First-principles data

PBEsol ΔSCF on r2SCAN+rVV10 geometries run on CH₃–Si(111) with 100% coverage of the atop sites, N atom (in N2O; bonded to N and O) of reacted N2O (turned into CH3N2O (with CH3 from the slab, on Si)), coverage 0.87 per nm² (remark: not checked against measurements; other products may be lower; less sure, as electrons probably drifted into a level that the hole pulls down) finished: core-level N 1s binding-energy shift (relative to N bonded to N and O in gaseous N2O) = -7.65 eV
PBEsol ΔSCF on r2SCAN+rVV10 geometries run on (0001)-oriented wurtzite-phase ZnO, surface-hydroxylated to 5.6 bridging OH groups/nm², N atom (in C4H12GaN2; bonded to 2 C and Ga, and to Zn of the surface) of the adsorbed product of the step O-H* + Ga(NMe2)3 → O-Ga(NMe2)2* + HNMe2, coverage 0.92 per nm² (remark: not checked against measurements; the slab has an unscreened polarization field; the product may have lower forms) finished: core-level N 1s binding-energy shift (relative to N bonded to 2 C and Ga in gaseous Ga(NMe2)3) = -1.82 eV
r2SCAN ΔSCF on r2SCAN+rVV10 geometries run on a-Si₃N₄ with 4.3 NH₂/nm² and 4.3 NH/nm², N atom (bonded to 2 C and Zr; one of 2 alike) of intact adsorbed ZrCp(NMe2)3, coverage 0.86 per nm² (remark: not checked against measurements; one small patch, and a learned potential made the glass; the surface is metastable, as it has a lower form; partly dissociated, with a bond stretched by over 18%; a bond of the surface opens) finished: nitrogen 1s core-level binding-energy shift relative to gas-phase CpZr(NMe2)3 N bonded to 2 C and Zr, averaged over 3 atoms = -0.46 eV, initial-state part of the N 1s shift (relative to N bonded to 2 C and Zr in gaseous ZrCp(NMe2)3, a mean over 3 such atoms) = 0.47 eV, final-state (screening) part of the N 1s shift (relative to N bonded to 2 C and Zr in gaseous ZrCp(NMe2)3, a mean over 3 such atoms) = -0.93 eV
HSE06 ΔSCF on r2SCAN geometries run on α-gallium nitride, scandium–indium complex (Sc_Ga–In_Ga), charge 0, atom: N with 2 Ga at 1.92 Å, 1 Sc at 2.05 Å and 1 In at 2.10 Å, 2.1 Å from the defect (remark: such values missed their lab check) finished: ΔEB(N 1s) relative to the perfect crystal = -0.47 eV
PBEsol ΔSCF on r2SCAN+rVV10 geometries run on bare (111)-oriented platinum surface, N atom (bonded to 3 Pt of the surface) of adsorbed atomic N, coverage 0.94 per nm² (remark: not checked against measurements) finished: shift in N 1s core ionisation energy (binding energy plus adsorbate-free surface work function) relative to nitrogen attached to 3 H in NH₃ gas = -1.95 eV
HSE06 ΔSCF run on Al2O3 on GaN(0001), N atom (bonded to 3 Ga at 1.84 to 1.85 Å; 2.2 Å from the defect's centre; 6.3 Å into the GaN from the interface at the N face (000-1) of GaN) at a Ga vacancy (charge -2; spin moment 1 μB; 4.2 Å into the GaN from the interface at the N face (000-1) of GaN) in a stack (remark: atoms' shifts narrowly missed their lab check; one small model of the interface; the glass has partly ordered; the mean of any spin-split line) finished: N 1s chemical shift relative to the same atom in the absence of the defect = -2.14 eV
RPBE ΔSCF on r2SCAN+rVV10 geometries run on bare W(110), N atom (in C2H5N; bonded to 2 C, and to 2 W of the surface) of the adsorbed product of the step NMe2* → MeN=CH2* + H* (earlier: NMe2 is adsorbed alone), coverage 0.88 per nm² (remark: not checked against measurements; the product may have lower forms) finished: core-level N 1s binding-energy shift (relative to N bonded to H and 2 C in gaseous HNMe2, after adding the adsorbate-free surface's work function) = -1.49 eV
HSE06 ΔSCF on r2SCAN+rVV10 geometries run on hydroxylated monoclinic HfO2(001), with 7.6 bridging OH per nm², N atom (in C8H26N4Zr; bonded to 2 C and Zr; one of 2 alike) of reacted Zr(NMe2)4 (turned into C8H26N4Zr (with H2 from the slab, on O)), coverage 0.95 per nm² (remark: not checked against measurements; other products may be lower) finished: N 1s binding energy shift with respect to N bound to 2 C and one Zr in gas-phase TDMAZr = 0.24 eV
HSE06 ΔSCF on r2SCAN geometries run on h-BN (P63/mmc), Al on B's site next to N on B's site, at the measured lattice, charge 0, atom: N with 3 N at 1.42 to 1.50 Å, part of the defect (remark: such values missed their lab check) finished: ΔEB(N 1s) relative to the perfect crystal = 3.37 eV
RPBE ΔSCF on r2SCAN+rVV10 geometries run on bare TiN(100) surface, N atom (bonded to 2 C and Ta; N-C 1.44 Å, N-Ta 2.06 Å) of intact adsorbed Ta(NMe2)5, coverage 0.86 per nm² (remark: not checked against measurements; the hole is probably overscreened in this small cell; a charge-transfer final state, so the main line may lie higher) finished: core-level N 1s binding-energy shift (relative to N bonded to 2 C and Ta in gaseous Ta(NMe2)5, a mean over 5 such atoms, after adding the adsorbate-free surface's work function) = -1.86 eV
r2SCAN ΔSCF on r2SCAN+rVV10 geometries run on bare anatase-phase TiO₂ (101) substrate, N atom (in C8H24N4Ta; bonded to 2 C and Ta, and to Ti of the surface; one of 3 alike) of the adsorbed product of the step Ta(NMe2)5 → Ta(NMe2)4* + NMe2*, coverage 0.86 per nm² (remark: not checked against measurements; the product may have lower forms) finished: N 1s core-level shift referenced to N with 2 C neighbours and one Ta neighbour in Ta(NMe2)5 vapour, averaged over 5 such atoms = 0.75 eV, initial-state part of the N 1s shift relative to N bonded to 2 C and Ta in gaseous Ta(NMe2)5, a mean over 5 such atoms = 2.13 eV, final-state (screening) part of the N 1s shift relative to N bonded to 2 C and Ta in gaseous Ta(NMe2)5, a mean over 5 such atoms = -1.38 eV
r2SCAN ΔSCF on r2SCAN+rVV10 geometries run on bare InP(110) surface, N atom (in C6H18N3Sn; bonded to 2 C and Sn) of reacted Sn(NMe2)4 (split into C6H18N3Sn (on In) and C2H6N (on P)), coverage 0.68 per nm² (remark: not checked against measurements; other products may be lower) finished: N 1s XPS peak shift in binding energy, referenced to the N site bonded to 2 C and Sn in the gas-phase TDMASn precursor = -1.15 eV, initial-state term of the nitrogen 1s core-level shift (CLS), taking nitrogen bonded to 2 C and Sn in an isolated Sn[N(CH₃)₂]₄ molecule as zero = 0.04 eV, final-state contribution to the N 1s core-level shift vs. N bonded to 2 C and Sn in gas-phase Sn(NMe2)4 = -1.19 eV